First-principles data

Within HSE06 hybrid DFT, Cu2ScO4 (space group C2/c) is found to have a calculated smallest valence-to-conduction band separation at the same k-point of 1.99 eV.